Cu2NaKTe2(11-20) slab [P-3m1, No. 164], d_slab = 11.0 Å; DFT-LDA; CBM depth below vacuum: 3.18 eV